r2SCAN run on orthorhombic Eu2O5Ti finished: europium 5d occupation number per atom = 1.1, mean energy of the filled europium 5d states measured from the valence band edge = -3.15 eV, europium 4f occupation number per atom = 6.2, mean energy of the filled europium 4f states measured from the valence band edge = -1.08 eV, titanium 3d occupation number per atom = 2.0, mean energy of the filled titanium 3d states measured from the valence band edge = -3.70 eV
r2SCAN run on B4CoZr in Pbam finished: resistivity × MFP, worst axis = 32.0 ×10⁻¹⁶ Ω m²
r2SCAN+U run on BaCaMn2O5 in P4/mmm finished: band gap pressure coefficient = 3.0 meV/GPa, calculated band gap volume deformation potential = -0.40 eV, d(log moment)/d(log volume) = 0.31, K = 130 GPa
r2SCAN+rVV10 run on cubic Cl6K2Te finished: average QTAIM atomic volume of K = 23.0 Å³, average QTAIM atomic volume of Te = 16.5 Å³, average QTAIM atomic volume of Cl = 31.7 Å³
r2SCAN run on AuGe2Y2 in P4/mbm finished: germanium 4p occupation number per atom = 3.0, normalized first moment of the occupied Ge 4p projected density of states about E_F = -2.99 eV
r2SCAN run on Na2PbO2 in Pbcn finished: elastic stiffness constant C11 = 45.2 GPa, elastic stiffness constant C12 = 12.0 GPa, elastic stiffness constant C13 = 11.7 GPa, elastic stiffness constant C22 = 82.5 GPa, elastic stiffness constant C23 = 31.6 GPa, elastic stiffness constant C33 = 84.4 GPa
r2SCAN run on P3Tc in Pnma finished: VB1–VB2 splitting = 0.00 eV
r2SCAN run on NRh2Zr6 in P21/c finished: orbital-resolved DOS at E_F for Zr 4d (eV⁻¹ per Zr atom) = 0.78, orbital-resolved DOS at E_F for Rh 4d (eV⁻¹ per Rh atom) = 0.33, orbital-resolved DOS at E_F for N 2p (eV⁻¹ per N atom) = 0.050
r2SCAN+U+rVV10 run on Cl6CrH8N2 in Fm-3m finished: d_NN(N–H) = 1.02 Å, d_NN(Cr–Cl) = 2.30 Å
r2SCAN+U+rVV10 run on RbTl2MnCl5 in I4/mcm finished: magnetic moment = 0.0 Bohr magnetons per atom
r2SCAN+rVV10 shifted to the HSE06 gap run on Cs3Ho2LaSe6 in C2/m (remark: 4f levels left out) finished: photon energy at which the direct absorption coefficient reaches 1 μm⁻¹ = 3.25 eV, calculated offset of the absorption onset above the band gap = 0.56 eV, photon energy at which the direct absorption coefficient reaches 10 μm⁻¹ = 3.39 eV, direct optical absorption coefficient α at λ = 589 nm = 0.00 per μm, photovoltaic efficiency limit of a 0.5 μm film from direct optical transitions = 2.2 %
r2SCAN run on AlBaNpO6 in P312 finished: ab-plane effective electron mass = 28 m0, c-axis electron effective mass = 17 m0
r2SCAN run on La2Pd9Al in Cmmm finished: imaginary part of the interband dielectric function at 3 eV = 12, imaginary part of the interband dielectric function at 5 eV = 7.0
r2SCAN run on GaO6Y3 in Cmc21 finished: effective hole mass along the crystallographic c axis = 0.84 m0, b-axis hole mass m_h,b = 10 m0, hole effective mass along [100] = 16 m0
r2SCAN run on Ni3Sn2Y in P-62m finished: imaginary part of the interband dielectric function at 3 eV = 9.7, imaginary part of the interband dielectric function at 5 eV = 9.4
r2SCAN shifted to the HSE06 gap run on Ag3PbF7 in Cm finished: long-wavelength index of refraction = 1.82, ion-clamped dielectric constant = 3.33, real refractive index (589 nm) = 1.97, long-wavelength birefringence = 0.077, optical anisotropy Δn (589 nm) = 0.148, photon energy at which the direct absorption coefficient reaches 1 μm⁻¹ = 1.86 eV
HSE06 run on KThF5 in C2/c finished: calculated minimum direct band gap = 9.37 eV, calculated E_gap with SO coupling = 9.07 eV, calculated smallest direct gap including spin–orbit coupling (SOC) = 9.20 eV
r2SCAN+rVV10 run on Cl11KNb2 in P-1 finished: hole effective mass at 17° from the normal to the ac plane = 2.4 m0, m_h* (14° from a) = 5.7 m0
r2SCAN run on Ge2TiY2 in P4/mbm finished: volume per atom = 22 Å^3/atom
r2SCAN run on Ca2Pt4AlGe3 in P-4m2 finished: calcium electric field gradient (V_zz) = 1.15 ×10²¹ V/m², EFG asymmetry parameter η at the Ca site = 0.56, absolute value of the nuclear quadrupole coupling constant of calcium = 1.14 MHz, position of the highest-frequency peak in the calcium NQR spectrum = 0.235 MHz, aluminum electric field gradient (V_zz) = -1.43 ×10²¹ V/m², EFG asymmetry parameter η at the Al site = 0.00
r2SCAN run on BaGe2Rh in Cmcm finished: K_0 = 78 GPa
r2SCAN run on Ag5Al7 in Pmm2 finished: resistivity × MFP, worst axis = 14.3 ×10⁻¹⁶ Ω m²
r2SCAN run on Co2InSc6 in Immm finished: resistivity × MFP, worst axis = 40.5 ×10⁻¹⁶ Ω m², spin polarization of the current = -13 %
r2SCAN run on Ti5P3 in Pnma finished: calculated bandgap = 0.0 eV